We ran HISS on Mn5In2Al (space group I4/mmm) and found that its density of states N(E) averaged over approximately E_F ± 0.2 eV is 0.342 states/eV per atom, its spin polarization near the Fermi level is -38.47 % and its largest local magnetic moment (spin contribution) is 3.858 μ_B.
When NiPd2Si4 (space group C2/m, #12) (uniaxially strained by +1.6% along [100]) is calculated with mTASK, the density of states N(E) averaged over approximately E_F ± 0.2 eV is 0.295 states/eV per atom.